DFT results

| crystal | symmetry | case | method | remark | result |
|---|---|---|---|---|---|
| wurtzite GaN | P63mc | Pt on Ga's site, charge +1, spin 1, about Cs symmetry, nucleus: N with 3 Ga at 1.95 to 1.96 Å and 1 Pt at 2.11 Å, 2.11 Å from the atom with the most spin | HSE06 | the ground state is unsure | isotropic ¹⁴N hyperfine coupling a 18.5 MHz; axial ¹⁴N hyperfine coupling b (A∥ = a + 2b) 6.76 MHz; quadrupole coupling eQVzz/h of ¹⁴N 1.59 MHz; field-gradient asymmetry η 0.14; net spin on the atom (in its Voronoi cell) 0.335 electrons; net s spin on the atom (in its PAW sphere) 0.016 electrons |
| O vacancy with an extra NH near the interface between amorphous InGaZnO4 and its amorphous SiO2 overlayer (structural model 2) | - | 1.3 Å into the amorphous InGaZnO4 from interface 2 | HISS | one site in one model; a metastable level in HSE06; the glass itself may hold the carrier; the passivant doesn't stay bonded at the defect; the defect moves or rebonds away from this site; includes a wider rearrangement of the stack; an unsure charge correction; the same calculation in HSE06 missed its lab check | transition level above valence band of amorphous InGaZnO4 (+5/+4) 3.52 eV |
| amorphous In-Zn oxide (In:Zn = 5:1) | - | O atom (of those within 4 Å) whose 1s level changes most at an O vacancy (charge +2) | r²SCAN with half a core hole | such values missed their lab check; a learned potential made the glass; some sites aren't minima in HSE06; some sites include a lasting rearrangement of the glass | shift of the centroid of the O K-edge absorption (relative to the same atom without the defect, mean over the 8 sites where it's bonded to 3 In and 1 Zn) -0.24 eV; shift of the centroid of the O K-edge absorption (relative to the same atom without the defect, mean over the 13 sites where it's bonded to 4 In) -0.21 eV |
| the product complex of the gas-phase protolysis NbHF4 + H2 → NbH2F3 + HF | - | singlet | PW6B95-D3(BJ)//ωB97X-D3(BJ) | not checked against measurements | enthalpy at 298 K relative to the separated reactants 132.2 kJ/mol |
| monoclinic ZrO2, space group P21/c, doped with terbium (12.5% of cation sites) and containing 3.12% compensating oxygen vacancies | - | stress-free, one quasi-random Zr28Tb4O62 cell | PBEsol | not checked against measurements | mean optical permittivity 5.13 |
| TMS-functionalized α-cristobalite SiO2(101) with 2.4 O-TMS and 2.4 OH per nm² | - | Cl atom (in Cl2Si; bonded to Si; one of 2 alike) of reacted SiCl2 (turned into CH3Cl2Si (with CH3 from the slab, on Si)), coverage 0.61 per nm² | PBEsol ΔSCF on r²SCAN+rVV10 geometries | not checked against measurements; one of several forms of this termination; other products may be lower | core-level Cl 2p3/2 binding-energy shift (relative to Cl bonded to Si in gaseous SiCl2) -1.90 eV |
| wurtzite AlN | P63mc | Ru on Al's site, charge -2, spin 3/2, about C3v symmetry, nucleus: N with 4 Al at 1.88 to 1.90 Å, 3.35 Å from the atom with the most spin | HSE06 | - | isotropic ¹⁴N hyperfine coupling a 1.39 MHz; axial ¹⁴N hyperfine coupling b (A∥ = a + 2b) 0.27 MHz; quadrupole coupling eQVzz/h of ¹⁴N -0.11 MHz; field-gradient asymmetry η 0.00; net spin on the atom (in its Voronoi cell) 0.015 electrons; net s spin on the atom (in its PAW sphere) 0.001 electrons |
| the aqueous cleavage of the Si-Br bond of Si(SiH3)3-Br (a cluster model of silicon after a halogen's etch) by water | - | 4 further explicit waters, in pure water, associative path | B3LYP-D4/C-PCM | this method missed its lab check; rough, as its top isn't a saddle | Gibbs energy rise at 25 °C (between the two points that set ωB97M-V's barrier) 46.2 kJ/mol |
| XeF2 adsorbed on Si(100)-(2×1) with one NH2 and one H per dimer, all NH2 on the same side of the row | - | coverage 0.85 per nm², intact | r²SCAN+rVV10 | not checked against measurements; at best metastable, as a reacted form is lower in r2SCAN+rVV10 | adsorption energy (negative if bound) -0.34 eV |
| Mo2C (dimolybdenum carbide) | Pbcn, #60 | Au(C) center | RPBE on r²SCAN geometries | not checked against measurements | solution energy (against bulk Au and diamond) 6.69 eV |
| the gas-phase oxidative addition Mo(C6H6)(CO)2 + CH4 → MoH(C6H6)(CH3)(CO)2 | - | - | ωB97X-D3(BJ) | - | Hirshfeld charge on the Mo in the first reactant 0.32 e; C-H distance (reacting bond in the second reactant) 1.10 Å; C-H Mayer bond order (reacting bond in the second reactant) 1.00; Hirshfeld charge on the C in the second reactant -0.17 e |
| Ni2Si (dinickel silicide) | Pnma, #62 | Cr(Si) center | r2SCAN | - | Bader charge of Cr 0.82 e; magnetic moment of Cr 2.92 μB; relaxation volume 2.9 Å³; shortest Cr-Ni distance 2.39 Å; shortest Cr-Si distance 2.90 Å |